First-principles data

formula & system & theory & remark & quadrupole coupling C_Q of ⁷¹Ga [MHz] & field-gradient asymmetry η \\
\hline
amorphous InGaZnO4 of low density (4.75 g/cm³) & Ga atom (bonded to 4 O; 3.62 Å from the defect) at an O vacancy (charge +2; the missing O was bonded to 3 In and 1 Ga; nearest metals In at 2.0 Å, Ga at 2.2 Å, In at 2.4 Å, In at 2.8 Å and Zn at 3.5 Å) & DFT (r2SCAN) & such values missed their lab check; a learned potential made the glass; the sign means little, as η is near 1 & -25.0 & 0.96 \\